Simulation summary

At the r2SCAN level, ScHf2Rh3 (space group P4/mmm) shows a formation enthalpy of -1.0 eV per atom.
At the HSE06 level, WRu2Cu (space group Ama2, no. 40) shows a formation enthalpy of 0.1 eV per atom.
At the HSE06 level, HfSi3O8 (space group C2/m, no. 12) shows a computed VBM–CBM gap of 5.3 eV.
According to HSE06, Ni10SiGe (space group P-1, no. 2) has a total magnetic moment per atom of 0.5 μB per atom.
According to HSE06, LuRhH6 (space group R-3m, no. 166) has a computed smallest valence-to-conduction band gap at the same k-point of 2.960 eV, a harmonic average of the effective mass of holes over crystal directions of 0.238 m_0, a polycrystalline shear modulus in the Voigt-Reuss-Hill approximation of 47.40 GPa, a VRH Young's modulus of 120.0 GPa, an elastic stiffness c11 of 175.7 GPa and an elastic stiffness c12 of 45.21 GPa.
At the SevenNet-0 (machine-learned potential) level, fluorite-type PtGa2 (-1% uniaxial strain along [001]) shows a strain energy of -0.149 meV per atom and a uniaxial tensile stress (negative in compression) of 0.257 GPa.
According to r2SCAN, Lu4NO3 (space group Pm-3m, no. 221) has a mass density of 12.33 g/cc, a nearest-neighbor distance averaged over all atoms of 2.341 angstrom, a lattice parameter along the a axis of 4.682 angstrom and a mean distance between the lutetium site and the 6 closest atoms of 2.341 angstrom.
According to r2SCAN, CuAl2-type In2Cu (+3% shear strain between [001] and [100]) (remark: without LO-TO splitting) has a highest phonon wavenumber at q = 0 (without LO–TO splitting) of 166 cm-1.
According to PET-OMat-S (machine-learned potential), NaO3 (space group P21, no. 4) (+1% uniaxial strain along [001], other dimensions held) has a lowest optical-branch frequency at the BZ center (negative for an imaginary mode) of 87.80 cm-1.
According to r2SCAN, In2SnPb (space group I-4m2, no. 119) (-2% uniaxial strain along [010]) has a lowest optical-branch frequency at the BZ center (negative for an imaginary mode) of 42.78 cm-1.
According to PBEsol, Mg2LaTaO6 (space group R-3) has a mean atomic volume of 13 Å³ per atom.
According to HSE12+SOC, BaSr2ZrAl2O9 (space group P-3m1, no. 164) (-1% biaxial strain in the (0001) plane) has a computed VBM–CBM gap of 0.0 eV.